compound	symmetry	case	theory	remark	result	measured
tantalum(III) nitride	P6̄m2	freestanding (0001) thin film (t = 1.01 nm), 7 atomic layers, both faces Ta-terminated, 300 K, current along [11-20], by projection on atomic spheres	DFT-r2SCAN	magnetic here, unlike the bulk, perhaps spuriously; functionals differ widely on its moments; another spin state competes	fraction of the ballistic conductance carried by layer 7 from the top (Ta) 43.4 %	-
Si-C cleavage by F⁻(aq) in Si(OH)₃-CH₂SiH₃ (cluster model for SiC or SiCO)	-	2 further explicit waters, etchant at 1 mol/L, associative path	ωB97M-V/C-PCM//B3LYP-D4	this method missed its lab check	Gibbs free energy of the reactant complex relative to the separated reactants at 25 °C -5.2 kJ/mol; Gibbs free energy change at 25 °C from the separated reactants to transition state 1 (Si-F bond-forming step) 37.2 kJ/mol; Gibbs free energy change for forming the intermediate adduct from the separated reactants at 25 °C 22.9 kJ/mol; free energy of the second transition state (Si–C bond breaking and hydrogen transfer) relative to the isolated reactants at 25 °C 111.1 kJ/mol; free energy of the product complex with respect to the isolated reactants at 25 °C -58.9 kJ/mol	-
surface reaction Ru(C₆H₆)(chd)(ads) → Ru(C₆H₆)(ads) + chd(ads) on Ru(0001)	-	chd: 1,3-cyclohexadiene	RPBE//rev-vdW-DF2	the path may rise further; only an estimate, as no saddle converged	apparent activation barrier, referenced to the gas-phase reactant 1.90 eV	-
(110) face of bare tungsten	-	ordered monolayer of the amine C10H6F17N (R-NH2 → RNH2*, R = 1H,1H,2H,2H-perfluorodecyl), 2.36 molecules per nm², 1 per cell	r²SCAN+rVV10 on rev-vdW-DF2 geometries	not checked against measurements	reaction energy per molecule relative to the uncoated surface and gas-phase molecules (negative = favorable) -2.20 eV; substrate work function before coating 5.01 eV	-
(111) face of bare copper	-	ordered monolayer of the thiol C12H26S (R-SH → RS* + ½ H2, R = dodecyl), 5.21 molecules per nm², 2 per cell	rev-vdW-DF2	not checked against measurements	substrate work function before coating 5.07 eV	-
InGaZnO₄ (amorphous)	-	Ga atom (bonded to 4 O and 1 H; to 4 O without the defect; 1.71 Å from the defect) at interstitial H (charge -1; as H on metal; nearest metals Zn at 1.7 Å, Ga at 1.7 Å, Zn at 2.7 Å, Ga at 3.2 Å and Ga at 3.2 Å)	DFT-r2SCAN	such values missed their lab check; a learned potential made the glass; usually not the lowest form at this charge	gallium-71 quadrupolar coupling C_Q 17.8 MHz; asymmetry parameter of the nuclear quadrupole interaction 0.58	-
trigonal tellurium	P3₁21	H in an interstitial position, with the pure elements as reservoirs	DFT-HSE06	an unsure finite-size correction; not checked against measurements	defect formation energy with EF halfway between the VBM and CBM 1.07 eV; most stable charge state with the Fermi level at midgap 1 e; defect formation energy ΔHD,q (q = +1, EF = EV) 0.71 eV; defect formation energy ΔHD,q (q = 0, EF = EV) 1.27 eV; defect formation energy ΔHD,q (q = -1, EF = EV) 1.86 eV	-
the transition state of the gas-phase ligand exchange MoF6 + BH3 → MoHF5 + BH2F	-	singlet path	ωB97X-D3(BJ)	-	magnitude of ν_imag 214 cm^-1; net charge of the first reactant fragment from Hirshfeld population analysis 0.18 e	-
reaction CHCCHCHCHC* → CHCCH* + CHCHC* on Si-terminated IrSi(011) (axes b < a < c)	-	-	rev-vdW-DF2	-	d(C–C) at the saddle point for the bond being cleaved 2.41 angstrom; TS imaginary mode frequency with a frozen slab (absolute value) 325 cm^-1; Bader charge on the adsorbate in the transition state (net) -1.72 e; zero-point energy contribution to the forward activation barrier -0.13 eV	-
amorphous SiO₂ with 4.1 OH per 100 Å² of surface	-	reaction Ru(chd)(CO)3 → Ru(chd)(CO)2* + CO (Ru(chd)(CO)3 = tricarbonyl(1,3-cyclohexadiene)ruthenium) at a full inhibitor layer of butylphosphonic acid (bound by BuPO3H2 + OH* → PC4H10O3* + H2O; 3.4 per nm²), less one molecule per cell,, 1.45 nm² cell	rev-vdW-DF2//r²SCAN+rVV10	not checked against measurements; from a constrained structure, not a true saddle; one patch of a glass that a learned potential made; the slab has a lower form	transition-state energy referenced to the reactants at infinite separation 1.57 eV; activation barrier from the adsorbed state 2.29 eV; shift of the transition-state energy by the inhibitor, inhibited less uninhibited surface, each at its best site 0.58 eV	-
an O vacancy holding two H in amorphous In-Zn oxide (In:Zn = 1:2)	-	mean over sites	DFT-HSE06	a learned potential made the glass; not checked against measurements	lowest barrier for a single H hop between metal atoms, charge state 0 0.69 eV	-
zinc-blende GaAs	F-43m	C on Ga's site, charge +1, no free-carrier scattering, 1e20 defects/cm³	HSE06 (partly with r²SCAN force constants) + T-matrix and Boltzmann transport	the same calculation in r2SCAN missed its lab check on dopants that give free carriers; the defect's scattering is probably a little low	lattice thermal conductivity suppression (1 − κL/κL,0) at 300 K 31 %; thermal resistivity increment ΔW (300 K) 9.8 m K/kW	-
diamond (carbon)	-	Cu substitutional, net spin 2 μB at charge +1 and 3 μB at charge 0	DFT-HSE06	the spin is unsure; such barriers missed their lab check, and real ones can be far lower	hole capture barrier from Marcus theory (initial charge state 0) 0.64 eV	-
NH3 adsorbed on bare Mo(110)	-	coverage 0.89 per nm², intact	RPBE	-	shortest N-Mo bond length between adsorbate and surface 2.35 angstrom	-
orthorhombic Pca2₁ Hf₀.₅Zr₀.₅O₂	-	stress-free, one quasi-random Hf16Zr16O64 cell, single domain, axis 1 the long one and 3 along the polarization as counted from fluorite	DFT-r2SCAN	not checked against measurements	elastic constant C44 92 GPa; elastic constant C55 89 GPa; elastic constant C66 130 GPa	-
reactant complex of the gas-phase reaction CoCp(CO) + Si(CH3)(OSiH3)3 → Co(Si(OSiH3)3)(CH3)Cp(CO)	-	triplet; second reactant: a molecular model of a methyl; surface modeled: a low-k organosilicate	PW6B95-D3(BJ)//ωB97X-D3(BJ)	not checked against measurements	298 K enthalpy referenced to the isolated reactants -37.3 kJ/mol	-
gaseous MnOF2⁺	-	triplet, cation of: difluorooxomanganese	ωB97X-D3(BJ)	-	vibrational zero-point energy 0.188 eV	-
gas-phase dissociative ionization e⁻ + MeN=CH2 → H2CN⁺ (rearranged) + CH3 + 2 e⁻	-	parent molecule: N-methylmethanimine	ωB97M-V//ωB97X-D3(BJ)	-	thermodynamic threshold (T = 0 K) 10.46 eV	-
cleavage of the TaF₄(AsH₃)–F bond in gas-phase TaF₅(AsH₃)	-	-	PBE0-D3(BJ)//ωB97X-D3(BJ)	not checked against measurements	dissociation energy at 0 K 6.03 eV	-
L21 CuAuZn₂	-	-	DFT-r2SCAN	the lattice has imaginary phonons at 295 K in one or more functionals	lattice constant a 6.093 angstrom	a = 6.112 Å (Cu2MnAl type)
cleavage of the CoBr₂–O bond in gas-phase CoOBr₂	-	-	PBE0-D3(BJ)//ωB97X-D3(BJ)	not checked against measurements	dissociation energy at 0 K 1.76 eV	-
gaseous Cr(OH)2⁺	-	quartet, cation of: dihydroxochromium	ωB97X-D3(BJ)	-	central atom–ligand distance d(Cr–O) 1.690 angstrom; θ(O–Cr–O) 144 °	-
O vacancy with added Cl near the interface of orthorhombic Hf0.5Zr0.5O2(100) on amorphous SiO2	-	0.3 Å into the orthorhombic Hf0.5Zr0.5O2 from interface 1	HISS	one site in one model; a metastable level in HSE06; includes a wider rearrangement of the stack; the same calculation in HSE06 missed its lab check	E(+3/+2) − Ev, orthorhombic Hf₀.₅Zr₀.₅O₂ 1.61 eV; E(+2/+1) − Ev, orthorhombic Hf₀.₅Zr₀.₅O₂ 1.13 eV; E(+1/0) − Ev, orthorhombic Hf₀.₅Zr₀.₅O₂ 5.84 eV; E(0/-1) − Ev, orthorhombic Hf₀.₅Zr₀.₅O₂ 4.74 eV	-
amorphous HfO₂ film on amorphous InGaZnO₄	-	O atom (bonded to 1 H at 0.99 Å and 3 Hf at 2.13 to 2.67 Å; bonded to the added H; 2.6 Å into the amorphous HfO2 from the interface) at interstitial H (charge +1; 1.7 Å into the amorphous HfO2 from the interface) in a stack	HSE06 ΔSCF	atoms' shifts narrowly missed their lab check; one small model of the interface	O 1s CLS vs. the same atom with the defect absent 1.66 eV	-
interstitial H near the interface of amorphous HfO2 on amorphous InGa3Zn2O8	-	1.4 Å into the amorphous InGa3Zn2O8 from interface 1, bonded to 1 O at charge +1, bonded to 1 In + 1 Zn at charge -1, Fermi level at the VBM of amorphous InGa3Zn2O8, against H2 molecules	HISS	one site in one model; not checked against measurements	E_f (q = +1) -4.24 eV; E_f (q = 0) 2.29 eV	-
Si(100) (2×1) reconstructed surface with every dimer atom capped by one H	-	reaction SnCl4 → SnCl3* + Cl*, 1.18 nm² cell	HSE06-D3(BJ)//r²SCAN+rVV10	r2SCAN+rVV10 missed its lab check on barriers	activation barrier from the adsorbed state 1.77 eV; transition-state energy referenced to the reactants at infinite separation 1.20 eV	-
amorphous phase of In-Ga-Zn-O with 1:3:2 cation stoichiometry	-	Ga atom (bonded to 4 O; 2.83 Å from the defect) at an O vacancy (charge +2; the missing O was bonded to 3 Ga; nearest metals Ga at 2.3 Å, Ga at 2.6 Å, Ga at 2.8 Å, Ga at 2.8 Å and Zn at 2.9 Å)	LAK on r²SCAN geometries	such values missed their lab check; a learned potential made the glass	gallium-71 quadrupolar coupling C_Q 25.8 MHz	-
V–Fe pair (neutral atoms, isolated)	-	lowest electronic state found, relative to the separate atoms	scalar-relativistic ωB97M-V	not checked against measurements	two-body interaction energy at 0.2 Å separation 11051.9 eV; two-body interaction energy at 0.25 Å separation 6736.4 eV; two-body interaction energy at 0.3 Å separation 4307.5 eV; two-body interaction energy at 0.35 Å separation 2896.5 eV; two-body interaction energy at 0.4 Å separation 2042.8 eV; two-body interaction energy at 0.45 Å separation 1488.8 eV	-
monoclinic HfO2	P21/c	interstitial Fe, in the lowest form on its migration path	DFT-r2SCAN	not checked against measurements	relaxation volume of the defect with charge 0 7.6 Å^3	-
single N-for-O substitution in an amorphous oxide with cation composition In:Ga:Zn = 1:2:1	-	at an O site originally bonded to Ga at 1.85 Å, Ga at 1.86 Å, In at 2.22 Å	DD-PBE0	a learned potential made the glass; not checked against measurements, and a related check on crystals missed; a single hole may be bound too weakly; one site in one model; includes a lasting rearrangement of the glass	effective electron correlation energy (U) 0.27 eV	-
NH₂/H-terminated AlN(101̄0) (one NH₂ on each surface Al, one H on each surface N)	-	band of the Mo-Cl stretch of Cl bonded to Mo (one mode per cell) at the reacting site after the step N-H* + MoO2Cl2 → N-MoO2Cl* + HCl, 0.9 nm² cell	DFT-PBEsol	not checked against measurements; the product may have lower forms; less sure, as it couples to atoms that were held	IR band intensity per simulation cell (electric field along the surface normal) 6.4 km/mol	-
SiCl₂ on Si-terminated tetragonal MoSi₂(112)	-	-	rev-vdW-DF2	-	ZPE change on adsorption 0.05 eV; adsorbate net charge from Bader charge analysis -0.12 e; ΔWF on adsorption, 1.24 nm² per adsorbate 0.35 eV; upper end of the adsorbate's harmonic vibrational spectrum 506 cm^-1	-